DFT results

adsorbed RuHCl₃ on Al/Ru-terminated RuAl(110) by RPBE//rev-vdW-DF2 (remark: the same calculation in rev-vdW-DF2 missed its lab check) -> formation energy with Ru(s), HCl(g) and H₂(g) as reference states -1.73 eV
adsorption system BHOC(CH₃)(CHC(CH₃)(O)) on platinum (111) by RPBE//rev-vdW-DF2 (remark: the same calculation in rev-vdW-DF2 missed its lab check) -> formation energy referenced to gas-phase BH₃, H₂O, CH₄ and H₂ 4.85 eV